First-principles data

With LAK on r²SCAN geometries, we obtain for an In atom (bonded to 6 O; to 5 O without the defect; 3.63 Å from the defect) at an O vacancy (charge 0; the missing O was bonded to 1 In, 2 Ga and 1 Zn; nearest metals Ga at 1.7 Å, Zn at 1.8 Å, In at 2.4 Å, Ga at 2.5 Å and Ga at 3.4 Å) in a-InGaZnO4 at a low density of 5.53 g/cm³ (remark: such values missed their lab check, which had only other elements; a learned potential made the glass) a ¹¹⁵In quadrupolar coupling constant C_Q of 190 MHz.

Calculations on Si-site Mg neighboring a F interstitial in α-quartz silicon(IV) oxide in P3221 (charge -2, spin 1/2, about C1 symmetry, nucleus: Si with 4 O at 1.64 to 1.69 Å and 1 F at 1.77 Å, 1.67 Å from the atom with the most spin) with HSE06 (remark: the isotropic part lacks core polarization) yield a ²⁹Si isotropic hyperfine coupling constant of 35.9 MHz and an anisotropic HF interaction constant b for ²⁹Si (defined by A∥ = a + 2b) of -0.97 MHz.